Hg2Sr3 [No. 127] (wavelength: 555, thickness: 10) was studied in DFT (PBEsol), where its ΔR between polarizations at 555 nm equals 0 points. ThGeTe [I4/mmm] was studied in r2SCAN+rVV10, where its ΔR between polarizations at 555 nm equals 8 points. NaCl-type HgTe was studied in r2SCAN+rVV10, where its ΔR between polarizations at 555 nm equals 0 points. Within r2SCAN meta-GGA, Sn9Mg2O13 [No. 12] is found to have a ΔR between polarizations at 555 nm of 56 points.